Simulation summary

melt-quenched amorphous SiO$_{1.333}$N$_{0.444}$ was studied in r2SCAN+rVV10 (remark: a learned potential made the glass; the cells have voids), where its ε$_∞$ equals 2.53 and its relative permittivity ε$_r$ (static) equals 4.73.
Within r2SCAN+rVV10, melt-quenched amorphous C$_{51}$H$_{49}$ (at.%, mass density 2.168 g cm⁻³) (remark: a learned potential made the glass; the glass is under strong stress) is found to have an ε$_∞$ of 4.48 and a relative permittivity ε$_r$ (static) of 4.64.
melt-quenched amorphous (ZrO$_2$)$_{0.771}$(Nb$_2$O$_5$)$_{0.117}$(GeO$_2$)$_{0.056}$(TeO$_2$)$_{0.056}$ was studied in r2SCAN+rVV10 (remark: a learned potential made the glass), where its ε$_∞$ equals 4.69 and its relative permittivity ε$_r$ (static) equals 21.0.
melt-quenched amorphous (GeO$_2$)$_{0.7}$(ZrO$_2$)$_{0.3}$ was studied in r2SCAN+rVV10 (remark: a learned potential made the glass), where its ε$_∞$ equals 3.33 and its relative permittivity ε$_r$ (static) equals 10.1.
Within r2SCAN+rVV10, melt-quenched amorphous (SnO$_2$)$_{0.461}$(In$_2$O$_3$)$_{0.212}$(SiO$_2$)$_{0.327}$ (remark: a learned potential made the glass) is found to have an ε$_∞$ of 3.70 and a relative permittivity ε$_r$ (static) of 11.8.
melt-quenched amorphous (Ga$_2$O$_3$)$_{0.222}$(In$_2$O$_3$)$_{0.167}$(SnO$_2$)$_{0.333}$(ZnO)$_{0.278}$ was studied in r2SCAN+rVV10 (remark: a learned potential made the glass), where its ε$_∞$ equals 4.12 and its relative permittivity ε$_r$ (static) equals 14.3.
amorphous Si84Ba6B5Y5 oxynitride with 22% N was studied in r2SCAN+rVV10 (remark: a learned potential made the glass), where its ε$_∞$ equals 2.60 and its relative permittivity ε$_r$ (static) equals 5.70.
melt-quenched amorphous Ge$_{40}$Te$_{43}$S$_{17}$ was studied in r2SCAN+rVV10 (remark: a learned potential made the glass), where its ε$_∞$ equals 16.6 and its relative permittivity ε$_r$ (static) equals 27.9.
Within r2SCAN+rVV10, amorphous N52Si48 at 2.982 g/cm³ (remark: a learned potential made the glass) is found to have an ε$_∞$ of 5.49 and a relative permittivity ε$_r$ (static) of 10.2.
amorphous As36Ga19Se45 was studied in r2SCAN+rVV10 (remark: a learned potential made the glass), where its ε$_∞$ equals 8.81 and its relative permittivity ε$_r$ (static) equals 13.6.
Within r2SCAN+rVV10, melt-quenched amorphous (ZrO$_2$)$_{0.41}$(SiO$_2$)$_{0.33}$(HfO$_2$)$_{0.26}$ (remark: a learned potential made the glass) is found to have an ε$_∞$ of 3.70 and a relative permittivity ε$_r$ (static) of 13.7.
Within r2SCAN+rVV10, amorphous N40Si30B15H15 at 2.541 g/cm³ (remark: a learned potential made the glass) is found to have an ε$_∞$ of 5.05 and a relative permittivity ε$_r$ (static) of 8.94.